| Formula | Space group | System | Functional | Remark | (0/-1) level relative to the valence band maximum [eV] | (0/-1) level's depth below the conduction band minimum [eV] |
|---|---|---|---|---|---|---|
| Ba3Al4O9 | P-1 | Mg on Al's site, site 2i at 0.41 0.18 0.81 | r2SCAN with HSE06 band edges | further charges may be stable | 1.42 | 4.00 |